Calculated properties

DFT-r2SCAN predicts that orthorhombic MgGePAs in I2_12_12_1, No. 24 has a formation energy from the elements of -0.38 eV atom⁻¹.
SevenNet-l3i5 (machine-learned potential) gives Cd2AlBiO6 in R3 a formation energy from the elements of -1.41 eV atom⁻¹.
DFT-r2SCAN gives triclinic BaAg2SiS3Se in P1, No. 1 a lowest zone-center optical phonon frequency (negative if imaginary) of 38.64 1/cm.
DFT-PBEsol predicts that tetragonal Ba2HfSe4 in I4/mmm, No. 139 has a formation energy from the elements of -1.76 eV atom⁻¹.
DFT-HSE06 gives tetragonal ordered Cs0.5K1.5Te in P-4m2, No. 115 (same cell size and shape as CsK3Se2) a theoretical E_gap of 2.90 eV.
MACE-MPA-0 (machine-learned potential) gives tetragonal ZrIr2Zn in P4/mmm, No. 123 an elastic stiffness coefficient c44 of 103.0 GPa, a Poisson's ratio (Hill) of 0.310, a polycrystalline P-wave velocity of 4.921 km/s, a polycrystalline transverse sound velocity of 2.581 km/s and a θD from elastic constants of 342.9 K.
vdW-DF-cx gives monoclinic MnWPt10 in C2/m, No. 12 (remark: not the ground state; doubtful: it includes the strain energy of another functional's geometry) a formation energy from the elements of -0.22 eV atom⁻¹.
DFT-r2SCAN predicts that tetragonal Al5Y in P4/mmm, No. 123 has an atomic volume of 18.9 Å³/atom.
AM05 gives tetragonal MoPtNi2 in I-4m2, No. 119 a DOS within ~0.2 eV of EF of 0.780 states/eV per atom and an average Fermi velocity of 3.019 10⁵ m/s.
DFT-PBEsol predicts that tetragonal B5N2P2As in I-4m2, No. 119 (uniaxial [001] strain of -1%) (remark: without LO-TO splitting) has a highest Γ-point phonon frequency of 921 1/cm.
SevenNet-0 (machine-learned potential) gives hexagonal TiAgZn in P-6m2, No. 187 (remark: without LO-TO splitting) a highest Γ-point phonon frequency of 192 1/cm.
DFT-r2SCAN gives Sc2InN3 in P2/m a Voigt–Reuss–Hill shear modulus of 135.4 GPa, a Hill Young's modulus EH of 332.2 GPa, a Poisson's ratio (Hill) of 0.227, a polycrystalline P-wave velocity of 8.169 km/s and a polycrystalline transverse sound velocity of 4.855 km/s.
rSCAN predicts that monoclinic AlSCl in P2_1/m, No. 11 has a theoretical E_gap of 4.54 eV.
DFT (LDA) predicts that rhombohedral Ga4Al3PAs6 in R3m, No. 160 (uniaxial [0001] strain of +1.5%) has a theoretical min. direct gap of 0.648 eV.
DFT-r2SCAN predicts that orthorhombic RuCuO3 in Pmmm, No. 47 has a crystal density of 6.340 g cm⁻³, an avg. NN distance rNN of 1.955 Å, a unit-cell edge length a of 3.084 Å, a lattice parameter b of 3.547 Å, a lattice parameter c of 5.090 Å and an avg. NN distance at the Cu site (4 neighbors) of 2.145 Å.
DFT-PBEsol gives SrLaSi2 in Pmc21 (remark: without LO-TO splitting) a highest Γ-point phonon frequency of 334 1/cm.
PET-MAD-S 1.6 (machine-learned potential) predicts that ScGa2AlN4 in Cmmm has a formation energy from the elements of -1.01 eV atom⁻¹.
N12 gives LiZrBi in P4/nmm a DOS within ~0.2 eV of EF of 1.045 states/eV per atom.
DFT (LDA) gives beta-strontium cyanamide a theoretical min. direct gap of 3.860 eV.
PBEsol on HSE06 bands+SOC predicts that rhombohedral InS (indium monosulfide) in R3m, No. 160 (-3.6% (0001) biaxial strain) has an isotropically averaged electron mobility μe at room temperature of 184.8 cm²/(V s), a mean μe in the strained plane at room temperature of 166.1 cm²/(V s), a μn (300 K, normal to strain plane) of 222.2 cm²/(V s), an isotropically averaged hole mobility (T = 300 K) of 40.88 cm²/(V s), a μp (∥ strained plane, avg., 300 K) of 8.059 cm²/(V s) and a 300 K hole mobility in the direction normal to the strained plane of 106.5 cm²/(V s). In experiments on unstrained InS (orthorhombic, Pnnm), the electron mobility is 50 cm²/(V s).
DFT-PBEsol predicts that rhombohedral MgBi2HfO6 in R3, No. 146 (shear strain of +3% between the [11-20] and [0001] directions) (remark: without LO-TO splitting) has a highest Γ-point phonon frequency of 677 1/cm.
HSEsol gives Ti3Zn2Al in P4/mmm a lowest zone-center optical phonon frequency (negative if imaginary) of 116.5 1/cm.
BEEF-vdW predicts that Li2HfP2 in P-3m1 has a bulk modulus of 73 GPa.
r2SCANh predicts that trigonal ordered In0.25Al0.75N in P3m1, No. 156 (uniaxial [0001] strain of +3%) has a theoretical min. direct gap of 2.177 eV.